Computed values

[r²SCAN+rVV10] lithium and silicon co-doped zinc blende AlN, 2.08 at.% Li and 4.17 at.% Si on the cation sublattice, cell and ions relaxed to zero stress, single Al45Si2LiN48 SQS cell: effective number of nearest neighbors of N = 3.9, d_mean(N), bond length = 1.882 Å
[r²SCAN+rVV10] beryllium and tin co-doped zinc blende AlN, 8.33 at.% Be and 8.33 at.% Sn on the cation sublattice, cell and ions relaxed to zero stress, single Al40Be4Sn4N48 SQS cell: effective number of nearest neighbors of N = 3.9, d_mean(N), bond length = 1.895 Å
[r²SCAN+rVV10] beryllium and germanium co-doped zinc blende GaN, 25 at.% Be and 25 at.% Ge on the cation sublattice, cell and ions relaxed to zero stress, single Ga24Be12Ge12N48 SQS cell: effective number of nearest neighbors of N = 3.9, d_mean(N), bond length = 1.877 Å
[r²SCAN+rVV10] cation-substituted wurtzite AlN with 25 Mg and 25 Hf atoms per 100 cation sites and the dopants filling neighboring c-plane layers one at a time, fully relaxed Al24Mg12Hf12N48 supercell: effective number of nearest neighbors of N = 3.9, d_mean(N), bond length = 1.979 Å
[r²SCAN+rVV10] zinc blende AlN with Sr on 8.33% of the cation sites and Hf on 8.33% of the cation sites, stress-free, one quasi-random Al40Sr4Hf4N48 cell: effective number of nearest neighbors of N = 3.7, d_mean(N), bond length = 1.918 Å
[r²SCAN+rVV10] Al0.67Sc0.33N, layered hexagonal, buckling suppressed by constraint, Y dopant on 16.7% of cation sites, Al24Sc16Y8N48 SQS supercell, one configuration, coherent with wurtzite (0001) at 0% biaxial strain: effective number of nearest neighbors of N = 3.6, d_mean(N), bond length = 1.977 Å
[r²SCAN+rVV10] GaN:Ca,Si (16.7 and 16.7 cat%, respectively), layered hexagonal structure with the layers fixed flat, Ga32Ca8Si8N48 SQS supercell, one configuration, coherent with wurtzite (0001) at -2% biaxial strain: effective number of nearest neighbors of N = 2.9, d_mean(N), bond length = 1.856 Å
[r²SCAN+rVV10] GaN:Li,Ta (12.5 and 12.5 cat%, respectively), layered hexagonal structure with the layers fixed flat, cell and ions relaxed to zero stress, single Ga36Li6Ta6N48 SQS cell: effective number of nearest neighbors of N = 3.8, d_mean(N), bond length = 1.968 Å
[r²SCAN+rVV10] layered hexagonal Al0.75Sc0.25N with Hf donors on 6.25% of the cation sublattice and compensating metal-site vacancies on 2.08% of it, flat layers imposed, Al32Sc12Hf3N48 SQS supercell, one configuration, coherent with wurtzite (0001) at -3% biaxial strain: effective number of nearest neighbors of N = 3.1, d_mean(N), bond length = 1.842 Å
[r²SCAN+rVV10] AlN:Ca,Ti (16.7 and 16.7 cat%, respectively), layered hexagonal structure with the layers fixed flat, Al32Ca8Ti8N48 SQS supercell, one configuration, coherent with wurtzite (0001) at +2% biaxial strain: effective number of nearest neighbors of N = 3.6, d_mean(N), bond length = 1.924 Å